ωB97X-D3(BJ) run on the transition state of the gas-phase protolysis HfCl3I + HI → HfCl2I2 + HCl, singlet path finished: imaginary-mode wavenumber (magnitude) = 456 1/cm, sum of Hirshfeld charges on the atoms of the first reactant = -0.06 e
ωB97X-D3(BJ) run on saddle point of the gas-phase Al(CH3)3 + (CH3)2NNH2 → Al(CH3N(CH3)NH)(CH3)2 + CH4 protolysis step, singlet PES finished: imaginary-mode wavenumber (magnitude) = 1477 1/cm, additional inter-reactant Al–H bond distance = 1.79 Å, bond order (Mayer) of the additional Al···H bonding interaction between the reactants = 0.17, sum of Hirshfeld charges on the atoms of the first reactant = -0.04 e
ωB97X-D3(BJ) run on transition state of the gas-phase ligand exchange Rh(hfac)(CO)2 + AlCl3 → RhCl(CO)2 + Al(hfac)Cl2, singlet path, step 1 of 2; hfac: hexafluoroacetylacetonate finished: imaginary-mode wavenumber (magnitude) = 57 1/cm, sum of Hirshfeld charges on the atoms of the first reactant = 0.27 e
ωB97X-D3(BJ) run on the transition state of the gas-phase protolysis Ta(OH)3Br2 + H2O → Ta(OH)4Br + HBr, singlet path, step 2 of 2 finished: imaginary-mode wavenumber (magnitude) = 404 1/cm, sum of Hirshfeld charges on the atoms of the first reactant = -0.01 e
ωB97X-D3(BJ) run on the transition state of the gas-phase reaction Ru(C2H5)Cp(CO)2 + Si(NH2)(OSiH3)3 → Ru(NHSi(OSiH3)3)Cp(CO)2 + C2H6, singlet path, step 1 of 3; second reactant: a molecular model of an amino group on oxide; surface modeled: silicon oxynitride finished: imaginary-mode wavenumber (magnitude) = 848 1/cm, additional inter-reactant Ru–H bond distance = 1.98 Å, bond order (Mayer) of the additional Ru···H bonding interaction between the reactants = 0.16, sum of Hirshfeld charges on the atoms of the first reactant = 0.51 e
ωB97X-D3(BJ) run on gas-phase protonolysis TS for Ta(CH3)2Cl3 + HCl → Ta(CH3)Cl4 + CH4, singlet PES finished: imaginary-mode wavenumber (magnitude) = 428 1/cm, sum of Hirshfeld charges on the atoms of the first reactant = -0.03 e